First-principles data

With B3LYP-D4/C-PCM, we obtain for the first transition state in the aqueous cleavage of the Ga-O bond of GaF2(H2O)-OGa(OH)2(H2O) (a cluster model of Ga2O3) by HCl (3 further explicit waters, etchant at 1 mol/L, its parts already together, a path on which the metal first binds the new group; at this point: Ga-Cl forms) an imaginary frequency magnitude of 44 cm⁻¹.
Calculations on the reaction Al(CH3)2F* → Al(CH3)F* + CH3* on Rh(100) with rev-vdW-DF2 (remark: this method missed its lab check; no saddle, as the path falls straight to the products; a reactant or product has no intact minimum) yield an Ea,app along the proposed path (gas-phase reactant as reference) of -1.09 eV.
With r²SCAN molecular dynamics, we obtain for the recoil ejection of SiH from the surface of pristine Si(100) in the p(2×2) buckled-dimer reconstruction after an uptake of 1.7 H atoms nm⁻² (recoil: 9.505 eV to whole SiH, direction: outward normal, Si-Si bonds to surface: 3, depth of group's Si below highest atom: 1.38 Å, cell: 1.18 nm², temperature: 0 K, one trajectory) a SiH center-of-mass kinetic energy along the surface normal at 74.69 fs of 1.19 eV, a SiH center-of-mass kinetic energy along the surface normal at 94.27 fs of 1.06 eV, a SiH center-of-mass kinetic energy along the surface normal at 114.07 fs of 1.02 eV and a SiH center-of-mass kinetic energy along the surface normal at 131.67 fs of 1.00 eV.
Calculations on AlCl3(ad) → AlCl2(ad) + Cl(ad) on NiAl(110) (Al/Ni-terminated) with dmap precoverage 2.4 nm⁻² (1.64 nm² cell, dmap: 1-dimethylamino-2-propoxide) with RPBE//rev-vdW-DF2 (remark: the layer has a lower arrangement that the search missed; the saddle has no imaginary mode on a rigid slab; the layer rearranges into a higher form than its reference, and a lower one may exist; the clean surface's cell may differ in width) yield a change in transition-state energy from the clean surface, with both energies relative to the gas of -0.77 eV.
With r²SCAN+rVV10, we obtain for 4-atom Pd cluster on a free-standing MoS2 monolayer with 1/16 of the top-layer S atoms removed (most stable isomer lying flat on the surface) (remark: the flat form isn't level) a r_min(Pd-Pd) within the cluster of 2.67 Å, a shortest adsorbate–S(surface) distance of 2.21 Å, a cluster net charge from Bader analysis of 0.11 e, a total Hirshfeld spin moment of the cluster of 0.0 μ_B and an E_adh (vs. isolated cluster at its as-adsorbed geometry, positive if bound) of 7.38 eV.
Calculations on Si-site Ni in zinc-blende SiGe (an ordered alloy, charge -2, spin 1, about C3v symmetry, nucleus: Ni with 4 Ge at 2.33 Å, part of the defect and with the most spin) with DFT-HSE06 (remark: transition-metal guests' couplings missed their lab check; much of the isotropic part may be the PAW potential's error; the orbital term is left out, and may be large) yield a principal component of A(⁶¹Ni) with the smallest absolute value of 9.85 MHz, a principal component of A(⁶¹Ni) with the second-largest absolute value of 9.85 MHz, a ⁶¹Ni A-tensor principal value of greatest magnitude of 48.7 MHz and a ⁶¹Ni core-polarisation contact hyperfine term of 53.2 MHz.
With binary-encounter-Bethe (BEB) theory on Hartree-Fock orbitals with an ωB97M-V threshold, we obtain for gaseous SiCl2(NEt2) (name: dichloro(diethylamido)silicon) (remark: this method missed its lab check) a peak electron-impact TICS of 21.2 Å².
With HSE06-D3(BJ)//r²SCAN+rVV10, we obtain for the etch step Cl2(g) → 2 Cl (near the surface, with no covalent bond to it), with none of the surface's bonds parted (the first reaction of Cl2 near the C-C dimer bond of (*C)2(*CH)CH) on diamond(100)-(2×1), with one H on each dimer atom (1.01 nm² cell) (remark: not checked against measurements) an adsorption energy of the reactant in the initial state, negative when bound of -0.22 eV.
Calculations on the second transition state (TS2) in the mechanism by which HF cleaves the In–P bond of In(OH)2(H2O)-PH2 (a cluster representing InP) in water (4 further explicit waters, etchant at 1 mol/L, a path on which the metal first binds the new group; at this point: In-F forms) with ωB97M-V/SMD//B3LYP-D4 yield a Wiberg bond order (WBO) of the indium–phosphorus bond to the leaving group of 0.56, an intrinsic atomic orbital (IAO) charge on the In center of 1.46 e, an intrinsic atomic orbital (IAO) charge of the departing phosphorus of 0.24 e and an In-F WBO (bond being formed) of 0.03.
With rev-vdW-DF2 on r²SCAN+rVV10 geometries, we obtain for the reaction B-O + HBr → B-Br + H-O of one molecule with one B-O bond in B- and P-doped silica glass with B:P:Si = 3:2:14 (simulated as Si28B6P4O75) (one representative bond, r = 1.35 Å, attacked atom B (neighbors O ×3), leaving atom O (neighbors B ×1, Si ×1, bond angle 142°)) (remark: barely checked against measurements; the glass is a bond-switching model; probably about 0.2 eV too low, to judge by coupled cluster on molecules; the highest of 2 saddles) a TS energy (relative to the isolated molecule and bare glass) of 1.54 eV and a transition-state energy above the molecule's lowest state beside the bond of 1.54 eV.
With HISS + one-dimensional multiphonon theory with HSE06 coupling, we obtain for F in an interstitial position next to N-site P in gallium nitride GaN (μ_tot(q = +3) = 0 μB, μ_tot(q = +2) = 1 μB, q = +3 in a metastable atomic configuration) (remark: it has rearranged away from the named sites; one charge is never the lowest (negative U); the repulsion is overstated; such values missed their lab check badly, and real capture can be far faster) a direct NMP hole capture cross section, 300 K, charge state +2 of 8.8e-20 cm².
With LAK on r²SCAN geometries, we obtain for a Zn atom (bonded to 4 O at 1.92 to 2.05 Å) in amorphous oxide of Ga and Zn in the atomic ratio 1:1 (defect-free quenched configuration #6) (remark: such values missed their lab check; a learned potential made the glass) a ⁶⁷Zn C_Q of 13.9 MHz.